Simulation summary

- AsHgSb in #160: r²SCAN+rVV10 daylight through a 10 nm film 20 %, width of hyperbolic range 0.00 eV, mean interband ε2 from 800 to 2500 nm 3.9
- MgN$_4$TaZr$_2$ in #10: DFT-r2SCAN daylight through a 10 nm film 64 %, width of hyperbolic range 0.00 eV, mean interband ε2 from 800 to 2500 nm 15